First-principles data

fluorinated α-Al2O3(0001) with 5.1 singly coordinated and 5.1 bridging F per nm², recoil ejection of F from the surface, F sitting 2.33 Å below the top atom, 3-fold coordinated to substrate Al, one run after a 14.99 eV kick straight out along the normal, lateral cell area 1.37 nm², 0 K | r2SCAN molecular dynamics | sphere-integrated magnetic moment on the F after 45.65 fs: 0.48 μB | sphere-integrated magnetic moment on the F after 58.72 fs: 0.58 μB | sphere-integrated magnetic moment on the F after 71.16 fs: 0.60 μB
HF/Ge(100) at a coverage of 0.8 HF per nm² (starting from the clean p(2×2) buckled-dimer surface), recoil ejection of F from the surface, outward normal impulse on an outermost fluorine atom bound to 1 surface germanium atom, recoil energy 5.239 eV, one trajectory in a 1.28 nm² simulation cell at 0 K | r2SCAN molecular dynamics | sphere-integrated magnetic moment on the F after 7.73 fs: 0.00 μB | sphere-integrated magnetic moment on the F after 16.61 fs: 0.00 μB | sphere-integrated magnetic moment on the F after 27.11 fs: 0.00 μB | sphere-integrated magnetic moment on the F after 40.61 fs: 0.44 μB | sphere-integrated magnetic moment on the F after 55.61 fs: 0.49 μB